Task: estimate the HSE06+SOC result for Al0.5625Ga0.4375P/AlP on GaP(110).
Answer: conduction band offset (AlP relative to Al₀.₅₆₂₅Ga₀.₄₃₇₅P) -0.263 eV, valence band offset (Al₀.₅₆₂₅Ga₀.₄₃₇₅P relative to AlP) 0.259 eV, calculated energy gap of Al₀.₅₆₂₅Ga₀.₄₃₇₅P 2.197 eV and calculated energy gap of AlP 2.193 eV

Task: estimate the a dielectric-dependent hybrid+SOC result for the interface of CaZrO₃ with BaTiO₃, pseudomorphic on CaZrO₃(001) (remark: this method failed a lab check: barrier for electrons).
Answer: conduction band offset (BaTiO₃ relative to CaZrO₃) -2.168 eV

Task: estimate the HSE06+SOC result for the interface of GaSb with In₀.₆₈₇₅Ga₀.₃₁₂₅As₀.₃₇₅Sb₀.₆₂₅, pseudomorphic on GaSb(001).
Answer: conduction band offset (In₀.₆₈₇₅Ga₀.₃₁₂₅As₀.₃₇₅Sb₀.₆₂₅ relative to GaSb) -0.493 eV, valence band offset (GaSb relative to In₀.₆₈₇₅Ga₀.₃₁₂₅As₀.₃₇₅Sb₀.₆₂₅) 0.057 eV, calculated energy gap of GaSb 0.589 eV and calculated energy gap of In₀.₆₈₇₅Ga₀.₃₁₂₅As₀.₃₇₅Sb₀.₆₂₅ 0.153 eV

Q: What does a dielectric-dependent hybrid+SOC give for β-AlGaO3/β-Al0.25In0.25Ga1.5O3 on β-Ga2O3(010)?
A: The conduction band offset (β-Al₀.₂₅In₀.₂₅Ga₁.₅O₃ relative to β-AlGaO₃) is -1.102 eV, the calculated energy gap of β-AlGaO₃ is 6.116 eV and the calculated energy gap of β-Al₀.₂₅In₀.₂₅Ga₁.₅O₃ is 5.016 eV.

Task: estimate the HSE06+SOC result for the interface of CdSeTe (Te fraction 0.0625) with MgSe, pseudomorphic on ZnTe(001).
Answer: conduction band offset (MgSe relative to CdSe₀.₉₃₇₅Te₀.₀₆₂₅) 1.251 eV, valence band offset (CdSe₀.₉₃₇₅Te₀.₀₆₂₅ relative to MgSe) 0.848 eV, calculated energy gap of CdSe₀.₉₃₇₅Te₀.₀₆₂₅ 1.289 eV and calculated energy gap of MgSe 3.387 eV

Task: estimate the a dielectric-dependent hybrid+SOC result for La0.5Y0.5ScO3/KNbO3 on SrTiO3(001) (remark: this method failed a lab check: barrier for electrons).
Answer: conduction band offset (KNbO₃ relative to La₀.₅Y₀.₅ScO₃) -3.456 eV

Task: estimate the HSE06+SOC result for Al0.125Ga0.875Sb/Al0.6875Ga0.3125Sb on GaSb(001).
Answer: conduction band offset (Al₀.₆₈₇₅Ga₀.₃₁₂₅Sb relative to Al₀.₁₂₅Ga₀.₈₇₅Sb) 0.373 eV, valence band offset (Al₀.₁₂₅Ga₀.₈₇₅Sb relative to Al₀.₆₈₇₅Ga₀.₃₁₂₅Sb) 0.246 eV, calculated energy gap of Al₀.₁₂₅Ga₀.₈₇₅Sb 0.716 eV and calculated energy gap of Al₀.₆₈₇₅Ga₀.₃₁₂₅Sb 1.335 eV

Task: estimate the a dielectric-dependent hybrid+SOC result for the interface of BaZr₀.₇₅Ti₀.₂₅O₃ with PbSnO₃, pseudomorphic on PbSnO₃(001) (remark: this method failed a lab check: barrier for electrons).
Answer: conduction band offset (PbSnO₃ relative to BaZr₀.₇₅Ti₀.₂₅O₃) -0.658 eV